Y4SSe5 in C2/m | r²SCAN | hole effective mass (harmonic mean over directions) 0.634 mₑ